Calculated properties

PtAg₃ in I4/mmm, in the unit cell of PtZn₃ / HSE06 / C13 243.0 GPa / C33 346.6 GPa / C44 97.13 GPa / Poisson's ratio νH in the Hill approximation 0.400
C₂H₁₂Ga₂N₂ in P2₁/c / r²SCAN+D3(BJ) (remark: doubtful) / conduction-band effective mass 1.16 m_0